Ba3ZrTi2O9 [Pmm2], +3.6% biaxial strain in the (001) plane, other dimensions held | DFT-r2SCAN (remark: doubtful) | m_h* (harmonic average over directions): 1.391 m_0
BaCl2 [Pnma], on the lattice of BaBr2 | DFT-PBEsol | m_h* (harmonic average over directions): 1.743 m_0
cubic BaZrO3 [Pm-3m] | PW91 (remark: doubtful) | m_h* (harmonic average over directions): 1.267 m_0
ordered Hg0.5Zn0.5SnO3 [R3], (0001)-plane biaxial strain: +1.2% | DFT-PBE (remark: doubtful) | m_h* (harmonic average over directions): 3.436 m_0